First-principles data

Within HISS, the (001) facet of Au₈CuIn₂ [Immm] (5.9-Å-thick slab) (remark: doubtful) is found to have an electronic DOS in a window of about ±0.2 eV centered on the Fermi energy of 0.218 states/eV per atom.

ZrTiNbSb [I4/mmm] was studied in AM05, where its electronic DOS in a window of about ±0.4 eV centered on the Fermi energy equals 0.779 states/eV per atom.

Within r2SCAN+D4, CsRb₃Br₄F₄ [Amm2] is found to have a V/N of 27.6 Å³/atom.

A W substitutional on Bi (WBi) in La₈Bi₃Te₄Se [R3̄m] (substitution level 1/6) was studied in PET-OMat-S (machine-learned potential), where its substitution energy E_sub equals 4.68 eV.